Simulation summary

formula & space group & functional & remark & bulk over shear modulus & longitudinal sound speed [km/s] & transverse sound speed [km/s] & mean sound speed [km/s] & Debye temperature [K] & minimum lattice thermal conductivity [W/(m K)] \\
\hline
tetragonal HfMgSc$_6$ & No. 123 & r²SCAN & metallic, and in good metals electrons carry most of the heat & 1.81 & 4.96 & 2.80 & 3.11 & 320 & 0.70 \\
tetragonal Pd$_7$Fe & No. 139 & r²SCAN & metallic, and in good metals electrons carry most of the heat & 2.81 & 4.90 & 2.41 & 2.71 & 329 & 0.90 \\
orthorhombic BaSb$_2$S$_4$ & No. 63 & r²SCAN+rVV10 & - & 2.40 & 4.50 & 2.33 & 2.60 & 263 & 0.58 \\
orthorhombic RhMnBi$_2$O$_8$ & No. 65 & r²SCAN & metallic, and in good metals electrons carry most of the heat & 2.48 & 5.85 & 3.00 & 3.36 & 435 & 1.2 \\
tetragonal Pt$_6$MnTi & No. 123 & r²SCAN & metallic, and in good metals electrons carry most of the heat & 2.35 & 4.63 & 2.41 & 2.70 & 326 & 0.87 \\
tetragonal Cu$_4$Y$_3$La & No. 123 & r²SCAN & metallic, and in good metals electrons carry most of the heat & 2.19 & 4.20 & 2.23 & 2.50 & 267 & 0.62 \\
tetragonal CsPO$_2$N$_2$H$_4$ & No. 96 & r²SCAN & - & 1.84 & 3.53 & 1.98 & 2.20 & 286 & 0.79 \\
tetragonal Ni$_3$CoY$_2$Si$_4$ & No. 115 & r²SCAN & metallic, and in good metals electrons carry most of the heat & 1.79 & 6.57 & 3.72 & 4.13 & 503 & 1.3 \\